DFT results

At the PBE0-D3(BJ)//ωB97X-D3(BJ) level, the protonolysis reaction WO(OH)₃Cl(g) + H₂O(g) → WO(OH)₄(g) + HCl(g) (remark: the same calculation in ωB97M-V missed its lab check on activation energies; the saddle lies below the separated products) shows a ΔH‡(298 K) relative to separated reactants on the singlet surface of -0.9 kJ mol⁻¹.

According to ωB97M-V//ωB97X-D3(BJ), the gas-phase abstraction Rh(EtCp)(chd) + OH → Rh(cyclo[CH2CHCHCHCHCH])(EtCp) + H2O (chd: 1,3-cyclohexadiene) (remark: this method missed its lab check on activation energies; part of the path wasn't followed, so the barrier may be higher) has an activation enthalpy at 298 K relative to the separated reactants on the doublet surface of -64.2 kJ mol⁻¹.

At the PW6B95-D3(BJ)//ωB97X-D3(BJ) level, the protonolysis reaction SiCl(CH₃)₃(g) + HBr(g) → SiBrCl(CH₃)₂(g) + CH₄(g) (remark: the same calculation in ωB97M-V missed its lab check on activation energies) shows a ΔH‡(298 K) relative to separated reactants on the singlet surface of 135.5 kJ mol⁻¹.

According to r2SCAN-D4//ωB97X-D3(BJ), the protonolysis reaction SiCl₄(g) + HBr(g) → SiBrCl₃(g) + HCl(g) (remark: the same calculation in ωB97M-V missed its lab check on activation energies) has a ΔH‡(298 K) relative to separated reactants on the singlet surface of 153.0 kJ mol⁻¹.

At the PW6B95-D3(BJ)//ωB97X-D3(BJ) level, the gas-phase reaction of RhH(PF₃)₃ with NH₃ giving the oxidative-addition product RhH₂(NH₂)(PF₃)₃ (remark: the same calculation in ωB97M-V missed its lab check on activation energies; the saddle lies below the product) shows a ΔH‡(298 K) relative to separated reactants on the singlet surface of 136.8 kJ mol⁻¹.

According to ωB97M-V//ωB97X-D3(BJ) (ωB97X-V for some structures), the gas-phase protolysis Ru(CH3)Cp(CO)2 + HCOOH → Ru(HCOO)(CH3)(CO)2 + CpH (remark: this method missed its lab check on activation energies; part of the path wasn't followed, so the barrier may be higher) has a ΔH‡(298 K) relative to separated reactants on the singlet surface of 143.3 kJ mol⁻¹.

At the PBE0-D3(BJ)//ωB97X-D3(BJ) level, the gas-phase reaction Sn(N(CH₃)₂)4 + Si₂H₆ → SnH(N(CH₃)₂)3 + CH₃N(CH₃)SiH₂SiH₃ (remark: not checked against measurements) shows a ΔH‡(298 K) relative to separated reactants on the singlet surface of 19.2 kJ mol⁻¹.

At the PW6B95-D3(BJ)//ωB97X-D3(BJ) level, the gas-phase reaction Co(acac)2 + NH₂ → Co(CH₃C(O)CHC(CH₂)O)(acac) + NH₃ (acac: acetylacetonate) (remark: the same calculation in ωB97M-V missed its lab check on activation energies) shows an activation enthalpy at 298 K (from separated reactants, quintet path) of 17.3 kJ/mol.

At the r2SCAN-D4//ωB97X-D3(BJ) level, the protonolysis reaction Si(CH₃)₄(g) + HBr(g) → SiBr(CH₃)₃(g) + CH₄(g) (remark: the same calculation in ωB97M-V missed its lab check on activation energies) shows a ΔH‡(298 K) relative to separated reactants on the singlet surface of 124.0 kJ mol⁻¹.

At the r2SCAN-D4//ωB97X-D3(BJ) level, the vapor-phase ligand metathesis of BCl(CH₂CH₃)₂ with Zn(C₂H₅)₂ giving B(CH₂CH₃)₃ and Zn(C₂H₅)Cl (remark: not checked against measurements) shows a ΔH‡(298 K) relative to separated reactants on the singlet surface of -1.7 kJ mol⁻¹.

At the r2SCAN-D4//ωB97X-D3(BJ) level, the vapor-phase ligand metathesis of SiH₂I₂ with SnCl₄ giving SiHClI₂ and SnHCl₃ (remark: not checked against measurements) shows a ΔH‡(298 K) relative to separated reactants on the singlet surface of 106.8 kJ mol⁻¹.

According to PW6B95-D3(BJ)//ωB97X-D3(BJ), the gas-phase conversion of NbBr₅ to Nb(SiCl₃)Br₄ via silylation by Si₂Cl₆ with release of SiBrCl₃ (remark: not checked against measurements) has a ΔH‡(298 K) relative to separated reactants on the singlet surface of 148.1 kJ mol⁻¹.

At the PBE0-D3(BJ)//ωB97X-D3(BJ) level, the gas-phase abstraction Ti(CH3)Cl3 + OH → Ti(CH2)Cl3 + H2O (remark: the same calculation in ωB97M-V missed its lab check on activation energies) shows an activation enthalpy at 298 K relative to the separated reactants on the doublet surface of -9.4 kJ mol⁻¹.

At the PBE0-D3(BJ)//ωB97X-D3(BJ) level, the abstraction reaction GeH₄ + O → GeH₃ + OH in the gas phase (remark: the same calculation in ωB97M-V missed its lab check on activation energies) shows a ΔH‡(298 K) relative to separated reactants on the triplet surface of -13.2 kJ mol⁻¹.

At the ωB97M-V//ωB97X-D3(BJ) level, gas-phase abstraction from SiHCl₃ by GeH₃ to form SiHCl₂ and GeH₃Cl (remark: this method missed its lab check on activation energies) shows an activation enthalpy at 298 K relative to the separated reactants on the doublet surface of 96.9 kJ mol⁻¹.

According to PW6B95-D3(BJ)//ωB97X-D3(BJ), the gas-phase ligand exchange GeH4 + Al(N(CH3)2)3 → GeH3N(CH3)2 + AlH(N(CH3)2)2 (remark: not checked against measurements; the saddle lies below the separated products) has a ΔH‡(298 K) relative to separated reactants on the singlet surface of 46.1 kJ mol⁻¹.